First-principles data

At the DFT (PBEsol) level, YScN2 (#12) (ordered C2/m structure) shows a lattice constant a of 10.95 Å, a lattice constant b of 3.305 Å, a lattice constant c of 5.740 Å, a density of 5.258 g/cm³ and a mean distance to the nearest neighbour of 2.285 Å.
At the r2SCAN meta-GGA level, V2HfTa2C5 (#71) (-0.8% biaxial strain parallel to (010)) shows a lattice constant a of 3.081 Å, a lattice constant b of 4.424 Å, a lattice constant c of 15.32 Å, a density of 11.17 g/cm³, a mean distance to the nearest neighbour of 2.133 Å and a shortest distance from Ta to its first shell of neighbours of 2.155 Å.
At the DFT (PBEsol) level, GeSi2O6 (#5) (+2.4% biaxial strain parallel to (001)) shows a lattice constant a of 8.866 Å, a lattice constant b of 5.037 Å, a lattice constant c of 5.459 Å, a density of 3.062 g/cm³, a mean distance to the nearest neighbour of 1.636 Å and a shortest distance from Ge to its first shell of neighbours of 1.741 Å.
According to DFT (PBE), IrCo2 (#140) has a lattice constant a of 5.716 Å, a lattice constant c of 4.990 Å, a density of 12.64 g/cm³ and a mean distance to the nearest neighbour of 2.339 Å.
At the DFT (PBE) level, TaVN2 (P-6) (+1.5% uniaxial strain along [1-100]) shows a lattice constant a of 5.134 Å, a lattice constant c of 5.632 Å, a density of 10.18 g/cm³, a mean distance to the nearest neighbour of 2.019 Å, a shortest distance from V to its first shell of neighbours of 1.926 Å and a longest distance from V to its first shell of neighbours of 2.102 Å.
According to DFT (PBEsol), MoSnSi (P3212) has a lattice constant a of 4.905 Å, a lattice constant c of 7.004 Å, a density of 8.286 g/cm³, a mean distance to the nearest neighbour of 2.716 Å, a shortest distance from Mo to its first shell of neighbours of 2.704 Å and a longest distance from Mo to its first shell of neighbours of 2.898 Å.
According to PBE+D3(BJ), WMoSe4 (P-6m2) (+2.4% biaxial strain in the (0001) plane) has a lattice constant a of 3.358 Å, a lattice constant c of 12.64 Å, a density of 8.012 g/cm³, a mean distance to the nearest neighbour of 2.548 Å, a shortest distance from W to its first shell of neighbours of 2.551 Å and a longest distance from W to its first shell of neighbours of 2.551 Å.
At the DFT (PBEsol) level, TiMoIr3Co3 (P-4m2) shows a lattice constant a of 3.712 Å, a lattice constant c of 7.403 Å, a density of 14.60 g/cm³, a mean distance to the nearest neighbour of 2.598 Å, a shortest distance from Ir to its first shell of neighbours of 2.583 Å and a longest distance from Ir to its first shell of neighbours of 2.660 Å.
According to DFT (PBEsol), LaBiAl2O6 (P-3m1) has a lattice constant a of 3.615 Å, a lattice constant c of 11.57 Å, a density of 6.310 g/cm³ and a mean distance to the nearest neighbour of 1.962 Å.
According to PBE+D3(BJ), Hf2TiSe6 (#148) ([11-20] axis strained uniaxially by +1.2%) has a lattice constant a of 6.322 Å, a lattice constant c of 17.96 Å, a density of 6.991 g/cm³, a mean distance to the nearest neighbour of 2.598 Å, a shortest distance from Ti to its first shell of neighbours of 2.580 Å and a longest distance from Ti to its first shell of neighbours of 2.588 Å.
At the DFT (PBE) level, SrFeCO2 (#123) shows a lattice constant a of 4.048 Å, a lattice constant c of 3.648 Å, a density of 5.208 g/cm³, a mean distance to the nearest neighbour of 2.084 Å, a shortest distance from Sr to its first shell of neighbours of 2.725 Å and a longest distance from Sr to its first shell of neighbours of 2.862 Å.
According to DFT (PBEsol), ordered Ge0.25Si0.75 (#31) (+1.5% biaxial strain parallel to (010)) has a lattice constant a of 3.940 Å, a lattice constant b of 7.705 Å, a lattice constant c of 5.564 Å, a density of 3.084 g/cm³, a mean distance to the nearest neighbour of 2.372 Å and a shortest distance from Ge to its first shell of neighbours of 2.406 Å.
According to DFT (PBEsol), wurtzite AlN (P63mc) (+1.6% biaxial strain in the (11-20) plane) has a lattice constant a of 3.144 Å, a lattice constant c of 5.063 Å, a density of 3.181 g/cm³, a mean distance to the nearest neighbour of 1.901 Å, a shortest distance from Al to its first shell of neighbours of 1.901 Å and a longest distance from Al to its first shell of neighbours of 1.922 Å. Experiment gives AlN (hexagonal, P63mc) a = 3.111, c = 4.974 Å (ceramic, after sintering at 4.95 GPa and 1700 C, X-ray diffraction). Experiment gives unstrained AlN (P63mc) a density of 3.3 g/cm³ (ceramic, AlN > 97%).
At the DFT (PBEsol) level, PbGeTi2O6 (P4/mmm) (at 20 GPa) shows a lattice constant a of 3.773 Å, a lattice constant c of 7.534 Å, a density of 7.302 g/cm³, a mean distance to the nearest neighbour of 2.029 Å, a shortest distance from Pb to its first shell of neighbours of 2.668 Å and a longest distance from Pb to its first shell of neighbours of 2.716 Å.
According to r2SCAN meta-GGA, Cr2SbTe (#187) (+1.2% biaxial strain parallel to (0001)) has a lattice constant a of 4.105 Å, a lattice constant c of 6.206 Å, a density of 6.479 g/cm³, a mean distance to the nearest neighbour of 2.821 Å, a shortest distance from Te to its first shell of neighbours of 2.858 Å and a longest distance from Te to its first shell of neighbours of 2.858 Å.
According to DFT (PBEsol), Mg5Co9P7 (#174) ([0001] axis strained uniaxially by +2%) has a lattice constant a of 9.037 Å, a lattice constant c of 3.642 Å, a density of 5.600 g/cm³, a mean distance to the nearest neighbour of 2.274 Å, a shortest distance from Mg to its first shell of neighbours of 2.465 Å and a longest distance from Mg to its first shell of neighbours of 3.113 Å.